First-principles data

Si dangling bond backed by Si_2O, with added OH, in the interface region of SiO2 on a Si(001) substrate, distance from interface 1 into the Si: 1.3 Å by HISS (remark: one site in one model; the site was built around H, so may be tight; a lower structure may be missing; its depth differs with its charge; not checked against measurements) -> passivation energy with atoms taken from or released to O2 and H2 molecules, E_F at mid-gap of Si (negative exothermic) -5.03 eV, ΔE_rxn for passivation (H2O in, 1/2 H2 out, E_F at Si midgap, neg. = exothermic) -2.27 eV
Ge dangling bond (backed by two Si and one Ge) with added OH near the interface of SiO2 on relaxed Si0.5Ge0.5(001), within Si0.5Ge0.5, 1.4 Å from interface no. 1 by DFT-HSE06 (remark: one site in one model; the site was built around H, so may be tight; a lower structure may be missing; its depth differs with its charge; not checked against measurements) -> reaction energy for passivation exchanging atoms with gas-phase O2 and H2, Fermi level at mid-gap of Si0.5Ge0.5, exothermic negative -3.02 eV, ΔE_pass for H2O → 1/2 H2 passivation (exothermic < 0), E_F at midgap of Si0.5Ge0.5 -0.40 eV
a Ge dangling bond (backed by three Ge) with added OH near the interface of HfO2 on Ge(001), 0.6 Å into the Ge from interface 2, the lower (001) face of Ge against HfO2 by DFT-r2SCAN (remark: one site in one model; the site was built around H, so may be tight; a lower structure may be missing; the passivant also bonds to other atoms; a nearby site is lower; a lower state of another sort isn't counted; its depth differs with its charge; not checked against measurements) -> passivation energy with atoms taken from or released to O2 and H2 molecules, E_F at mid-gap of Ge (negative exothermic) -3.54 eV, ΔE_rxn for passivation (H2O in, 1/2 H2 out, E_F at Ge midgap, neg. = exothermic) -1.05 eV